Computed values

1. orthorhombic LaRhGeSi (Cmcm, #63): PET-OMat, Reuss's bound at 300 K (on a structure that the potential relaxed and DFT didn't) bulk modulus in the Reuss approximation at room temperature computed with a machine-learned force field 92 GPa